First-principles data

* Si(100)-(2×1) with two H atoms per dimer, one at each end, C atom (in C5H7NiO2; bonded to 3 H and C; one of 2 alike) of the adsorbed product of the step Si-H* + Ni(acac)2 → Si-Ni(acac)* + Hacac, coverage 0.85 × 10¹⁴ cm⁻²: HSE06 ΔSCF on r2SCAN+rVV10 geometries (remark: its lab check passed, but had no case like this; the product may have lower forms) core-level C 1s binding energy (from the vacuum level of the adsorbate-free surface, calibrated to one measured line) 289.78 eV
* the reaction HCOOH* → COOH* + H* on Rh(211) precovered with 1.7 (EtCp) per nm², 1.78 nm² cell: harmonic transition-state theory on rev-vdW-DF2 (remark: this method missed its lab check on clean surfaces' barriers) log10 of the forward rate constant in s⁻¹ (200 °C) 11.4, log10 of the forward rate constant in s⁻¹ (300 °C) 11.6, log10 of the forward rate constant in s⁻¹ (400 °C) 11.7, log10 of the backward rate constant in s⁻¹ (300 °C, per site at unit coverages) 5.5
* hydroxylated (101) surface of α-cristobalite SiO2, 4.9 OH nm⁻², all single silanols, reaction O-SnCl* + Sb(SiMe3)3 → O-Sn(Sb(SiMe3)2)* + SiMe3Cl (ligand swap with a co-reactant; following O-H* + SnCl2 → O-SnCl* + HCl; the grafted Sn is bonded to one O and one OH of the surface), 1.63 nm² surface cell: HSE06-D3(BJ)//r2SCAN+rVV10 (remark: not checked against measurements) activation barrier (from the adsorbed state) 1.37 eV, transition-state energy (relative to the separated reactants) -0.01 eV, reverse barrier (from the adsorbed products) 0.78 eV
* otherwise H-covered diamond(111), reaction SiH3* → SiH2* + H* (decomposition of an adsorbed fragment; the group's H moves to a surface C atom that is two bonds from its site) at two neighbouring top atoms (C-SiH3 and bare C), 0.88 nm² cell: transition-state theory on HSE06-D3(BJ)//r2SCAN+rVV10 with a CCSD(T) cluster correction (remark: r2SCAN+rVV10 missed its lab check on barriers) log10 of the rate constant of crossing the barrier in s⁻¹ (700 °C) 9.8, log10 of the rate constant of crossing the barrier in s⁻¹ (900 °C) 10.3, log10 of the rate constant of crossing the barrier in s⁻¹ (1100 °C) 10.7
* m-ZrO2, Y_{Zr}–H_{i}, charge +1, spin 1/2, about C1 symmetry, nucleus: O with 2 Zr at 2.08 to 2.13 Å, 1 O at 2.31 Å and 1 Y at 2.47 Å, with the most spin: HSE06 (remark: a lower, rearranged state exists) principal ¹⁷O hyperfine value (smallest in size) 25.0 MHz, principal ¹⁷O hyperfine value (middle in size) 26.7 MHz, principal ¹⁷O hyperfine value (largest in size) -222 MHz, core-polarization part of the isotropic ¹⁷O hyperfine coupling 71.1 MHz
* gaseous Sc(OH)(OEt)2⁻, doublet, anion of: diethoxo(hydroxo)scandium: ωB97X-D3(BJ) shortest Sc-O distance (center to ligand) 1.923 Å, longest Sc-O distance (center to ligand) 1.953 Å, smallest O-Sc-O angle 112 degrees, largest O-Sc-O angle 113 degrees
* a-In-Ga-O (cation ratio In:Ga = 2:1), O atom (bonded to 2 In and 2 Ga; 3.12 Å from the defect) at an O vacancy (charge 0; the missing O was bonded to 2 In and 2 Ga; nearest metals In at 1.7 Å, Ga at 1.7 Å, In at 2.1 Å, Ga at 2.9 Å and Ga at 3.6 Å): LAK on r2SCAN geometries (remark: such values missed their lab check; a learned potential made the glass; includes a lasting rearrangement of the glass) quadrupole coupling C_Q of ¹⁷O 1.75 MHz
* GaP, Ca_{Ga} defect: r2SCAN distance from the Ca atom to its nearest neighbour, P (charge 0) 2.62 Å, displacement of the Ca atom from the lattice site (charge 0) 0.70 Å, distance from the Ca atom to its nearest neighbour, P (charge -1) 2.58 Å, displacement of the Ca atom from the lattice site (charge -1) 0.21 Å